Compound	Space group	System	Theory	Remark	Result
GaAs (gallium arsenide)	P4₂/mnm, #136	+3.6% biaxial strain in the (001) plane, other dimensions held	PET-OMat-S (machine-learned potential)	-	frequency of the lowest Γ-point optical mode (negative values denote imaginary frequencies) 39.14 cm^-1
Cs₂SrMnI₂Br₄	I4/mmm, #139	-	MACE-MPA-0 (machine-learned potential)	-	average volume per atom 40.7 Å³ per atom
intermetallic Hf₂MoAg	P4/mmm, #123	-	PBEsol+DMFT	-	largest long-lived d-shell local moment in the paramagnetic state 0.053 μB; maximum equal-time d-shell moment 1.689 μB; effective mass enhancement 1.035
Sr₂PtSe (strontium platinum selenide)	P4/mmm, #123	-	hybrid DFT (HSE06)	doubtful	directionally averaged hole effective mass (harmonic mean) 0.329 m_e
HgCd₂Sn₂Te₅ (mercury cadmium tin telluride)	Imm2, #44	on the lattice of HgPb2Sn2Te5	DFT (PBEsol)	-	DOS near EF (about ±0.2 eV) 0.299 states/eV per atom
ordered MgSe₀.₅S₀.₅	P4/nmm, #129	2 + 2 superlattice	PET-OMat-S (machine-learned potential)	-	Tr(κL)/3 at 300 K 6.020 W m-1 K-1; lattice thermal conductivity κ⊥ (normal to c) at 300 K 6.348 W m-1 K-1; c-axis component of the lattice thermal conductivity tensor at 300 K 5.364 W m-1 K-1; directionally averaged lattice thermal conductivity at 300 K without isotope scattering 6.141 W m-1 K-1
KAcSn2Se4	I4/mmm	-	DFT (PBEsol)	-	average volume per atom 29.2 Å³ per atom
SrPtSi3	I4mm	-	hybrid DFT (HSE06)	without LO-TO splitting	highest Γ-point phonon frequency 388 cm^-1
Li2InGaSe4	I-4	+2% uniaxial strain along [001]	DFT (r2SCAN)	-	frequency of the lowest Γ-point optical mode (negative values denote imaginary frequencies) 69.27 cm^-1; mean high-frequency relative permittivity 5.361; n∞ (orientational average) 2.315; refractive index difference ne − no 0.097
CuIn₂PSe₂	I-4m2, #119	at 2 GPa	revTPSS	-	average volume per atom 24.3 Å³ per atom
Ta₃C₂ (tantalum carbide)	R-3m, #166	-	TM	-	DOS near EF (about ±0.2 eV) 0.284 states/eV per atom
intermetallic Nb₅W₃	P4/mmm, #123	-	DFT (r2SCAN)	-	DOS near EF (about ±0.2 eV) 0.868 states/eV per atom
TiWVC₃ (titanium tungsten vanadium carbide)	P3m1, #156	+1% biaxial strain in the (10-10) plane	DFT (PBEsol)	-	frequency of the lowest Γ-point optical mode (negative values denote imaginary frequencies) 110.8 cm^-1
ordered Rb₀.₅Na₀.₅Ag₂AuS₂	C2/m, #12	-	DFT (r2SCAN)	-	average volume per atom 26.8 Å³ per atom
ordered Zn₀.₅Hg₀.₅Se	Cm, #8	+2% uniaxial strain along [001], other dimensions held	LAK	-	computed minimum vertical band gap 0.615 eV
intermetallic BaAgGa₃	I4mm, #107	+1.6% biaxial strain in the (001) plane	hybrid DFT (HSE06)	-	DOS near EF (about ±0.2 eV) 0.378 states/eV per atom; avg. in-plane stress (+ = tension) 0.898 GPa